DFT results

Compound	Case	Method	Remark	Isotropic aggregate bulk modulus, (K_V + K_R)/2 [GPa]	Shear modulus (Voigt–Reuss–Hill average) [GPa]
polar Pca2₁ Hf0.5Zr0.5O2 containing La on 6.25% of cation sites together with compensating O-site vacancies on 1.56% of O sites	stress-free, one quasi-random Hf15Zr15La2O63 cell	r2SCAN	not checked against measurements	196	99